{"formula": "amorphous indium gallium zinc oxide with an atomic ratio of In:Ga:Zn = 1:2:1", "case": "Ga atom (bonded to 4 O; to 5 O without the defect; 2.52 Å from the defect) at an O vacancy (charge +2; the missing O was bonded to 2 In, 1 Ga and 1 Zn; nearest metals In at 2.3 Å, In at 2.5 Å, Ga at 2.5 Å, Zn at 2.5 Å and In at 3.3 Å)", "xc": "r2SCAN", "remark": "not checked against measurements; a learned potential made the glass; without the cell's charged background, about 0.2 eV higher per unit of positive charge; with the core hole its sign may differ", "Ga 1s binding energy shift in the initial-state approximation, relative to the Ga mean in the pristine film [eV]": 0.08, "initial-state ΔBE(Ga 1s) vs. the same atom without the defect [eV]": 0.26}
{"formula": "amorphous In-Ga oxide (In:Ga = 1:5)", "case": "Ga atom (bonded to 4 O; 3.63 Å from the defect) at an O vacancy holding one H (charge +1; as H on metal; the missing O was bonded to 3 Ga; nearest metals Ga at 1.5 Å, Ga at 1.9 Å, Ga at 3.4 Å, Ga at 3.6 Å and Ga at 3.6 Å)", "xc": "r2SCAN", "remark": "not checked against measurements; a learned potential made the glass; includes a lasting rearrangement of the glass; without the cell's charged background, about 0.2 eV higher per unit of positive charge; with the core hole its sign may differ", "Ga 1s binding energy shift in the initial-state approximation, relative to the Ga mean in the pristine film [eV]": 0.14, "initial-state ΔBE(Ga 1s) vs. the same atom without the defect [eV]": -0.11}
{"formula": "amorphous Ga-Zn oxide (Ga:Zn = 5:1)", "case": "Ga atom (with a share of the trapped electrons; neighbours O at 1.86, 1.88 and 1.90 Å; nearest metal Ga at 2.40 Å; 2.78 Å from the defect) at interstitial H (charge -1; as a hydroxyl; nearest metals Ga at 2.5 Å, Ga at 2.8 Å, Ga at 2.8 Å, Ga at 2.8 Å and Zn at 3.2 Å)", "xc": "r2SCAN", "remark": "not checked against measurements; a learned potential made the glass; metals trap two of the electrons; without the cell's charged background, about 0.2 eV higher per unit of positive charge; with the core hole its sign may differ", "Ga 1s binding energy shift in the initial-state approximation, relative to the Ga mean in the pristine film [eV]": -0.32, "initial-state ΔBE(Ga 1s) vs. the same atom without the defect [eV]": 0.06}
{"formula": "non-crystalline Ga-Zn oxide of metal composition Ga:Zn = 1:1", "case": "Ga atom (bonded to 4 O; 3.99 Å from the defect) at an O vacancy holding two H (charge 0; as two H on metals; the missing O was bonded to 2 Ga and 1 Zn; nearest metals Ga at 1.8 Å, Ga at 2.1 Å, Zn at 2.1 Å, Ga at 3.5 Å and Zn at 3.7 Å)", "xc": "r2SCAN", "remark": "not checked against measurements; a learned potential made the glass; with the core hole its sign may differ", "Ga 1s binding energy shift in the initial-state approximation, relative to the Ga mean in the pristine film [eV]": 0.10, "initial-state ΔBE(Ga 1s) vs. the same atom without the defect [eV]": 0.05}